Ta-Rh compound TaRh in No. 11
functional: BEEF-vdW
lowest Γ-point phonon frequency excluding acoustic modes (imaginary reported as negative): 72.93 cm^-1

Ta5Mn4Rh in P4/mmm
functional: MACE-MPA-0 (machine-learned potential)
lowest Γ-point phonon frequency excluding acoustic modes (imaginary reported as negative): 49.96 cm^-1

Ru4Fe2NiAl7 in C2/m
functional: PET-OMat-S (machine-learned potential)
lowest Γ-point phonon frequency excluding acoustic modes (imaginary reported as negative): 119.8 cm^-1

H₂LiNaS₂ in No. 6
functional: SevenNet-l3i5+D3(BJ) (machine-learned potential)
lowest Γ-point phonon frequency excluding acoustic modes (imaginary reported as negative): -156.4 cm^-1

Sc₄ZrSe (scandium zirconium selenide) in No. 15
functional: MACE-MPA-0 (machine-learned potential)
lowest Γ-point phonon frequency excluding acoustic modes (imaginary reported as negative): -47.44 cm^-1

C₄H₆I₂N₂Zn in No. 63
functional: rVV10
lowest Γ-point phonon frequency excluding acoustic modes (imaginary reported as negative): -164.0 cm^-1

Zr₂Mo₂C₃ (zirconium molybdenum carbide) in No. 166
functional: PET-OMat-S (machine-learned potential)
lowest Γ-point phonon frequency excluding acoustic modes (imaginary reported as negative): -29.42 cm^-1

Mn-Fe-Pt-Pd compound MnFe₄Pt₃Pd₄ in No. 47
functional: MACE-MPA-0 (machine-learned potential)
remark: not the ground state
lowest Γ-point phonon frequency excluding acoustic modes (imaginary reported as negative): 61.83 cm^-1

A15 GeV₃ in No. 223
functional: r²SCAN
lowest Γ-point phonon frequency excluding acoustic modes (imaginary reported as negative): 144.6 cm^-1

AsLaPt₂Sb in No. 129
functional: GGA-PBEsol
lowest Γ-point phonon frequency excluding acoustic modes (imaginary reported as negative): -42.79 cm^-1

Y-Ti-Co compound YTi₂Co₃ in No. 123
functional: MACE-MPA-0 (machine-learned potential)
lowest Γ-point phonon frequency excluding acoustic modes (imaginary reported as negative): 76.36 cm^-1

SnC6Si in Amm2
functional: r²SCAN
lowest Γ-point phonon frequency excluding acoustic modes (imaginary reported as negative): 12.16 cm^-1

ordered Mg₀.₅Zn₀.₅In in No. 166
functional: GGA-PBEsol
lowest Γ-point phonon frequency excluding acoustic modes (imaginary reported as negative): 50.90 cm^-1

Ga₃In₄N₆Sb in No. 160
functional: SevenNet-l3i5 (machine-learned potential)
lowest Γ-point phonon frequency excluding acoustic modes (imaginary reported as negative): 26.21 cm^-1

Fe₂CoGe (iron cobalt germanide) in No. 123
functional: GGA-PBEsol
lowest Γ-point phonon frequency excluding acoustic modes (imaginary reported as negative): 154.8 cm^-1

thortveitite-type In₂O₇Si₂
functional: GGA-PBEsol
lowest Γ-point phonon frequency excluding acoustic modes (imaginary reported as negative): 106.9 cm^-1
mean clamped-ion dielectric constant: 3.469
orientationally averaged refractive index in the long-wavelength limit: 1.863